Co3CuAl2 (space group P4mm), -1.5% biaxial strain in the (001) plane
functional: DFT-HSE06
volume: 12.5 Å³ per atom